DFT results

r2SCAN+rVV10 predicts that the etch step (*O)2Si(OH)2 + H2O(g) → (*O)Si(OH)3 + *OH (H2O breaking the Si-O back bond, with a neighbouring group of the surface as the proton's relay) on amorphous SiO2 surface with 4.1 OH nm⁻² (at a site where one Si atom starts bonded to O at 1.60, O at 1.63, O at 1.64, O at 1.64 Å, 1.45 nm² cell) (remark: one patch of a glass that a learned potential made; one site of one small amorphous model; the surface is metastable, as it has a lower form) has a bond distance of the new Si–O bond in the final state of 1.64 Å, a length of the new O-H bond in the product (shorter of two) of 0.96 Å and a length of the new O-H bond in the product (longer of two) of 0.97 Å.
DFT (PBEsol) predicts that the band of the Ge-C stretch of CH3 bonded to Ge (mixed with the motion of the slab's own bonds; one mode per cell) at the reacting site after the step SiH3CH3(g) → SiH3* + CH3* (at the two atoms of one dimer (bare Ge and bare Ge)) on H/Si(001)-(2×1) (fully covered apart from the reacting sites) (2.4 nm² cell) (remark: the product may have lower forms) has an average bond length for the stretching mode of 1.966 Å.
ωB97M-V//ωB97X-D3(BJ) predicts that gaseous Zr(NHMe)4 (name: tetrakis(methylamido)zirconium) has an E(cation, optimized) − E(cation, neutral geometry) of -0.83 eV.
HSE06 hybrid DFT gives a N–N defect pair (NO–NO) in monoclinic hafnium oxide (P21/c) (charge +3, spin 1/2, on the O site with 3 Hf at a mean 2.08 Å and the O site with 3 Hf at a mean 2.08 Å, about C1 symmetry, nucleus: Hf with 6 O at 2.03 to 2.23 Å and 1 N at 2.46 Å, 2.46 Å from the atom with the most spin) a net spin within the atom's Voronoi cell of 0.020 electrons, a s contribution to the site's PAW-sphere spin magnetisation of 0.001 electrons, a spin-up minus spin-down p occupation in the atom's PAW sphere of 0.002 electrons and a Nd↑ − Nd↓ in the atom's PAW sphere of 0.014 electrons.